First-principles data

We ran our DFT code (PBE, 216 sites) on 3C-SiC:ClV⁺ with side Sn, back Ge and strain (%) = (+2, +2, −2) and found that its spin-Hamiltonian parameter D is 786.6 MHz, its A_iso(¹³C, C1) is 72.0 MHz and its dipolar part b of the ¹³C hyperfine tensor at C1 is 20.4 MHz.

When NV⁻ in 3C-SiC with side C at (+1, +2, −1)% strain is calculated with VASP (PBE), the spin-Hamiltonian parameter D is 1373 MHz, the rhombic zero-field splitting is 547 MHz and the A_iso(¹³C, C1) is 41.4 MHz.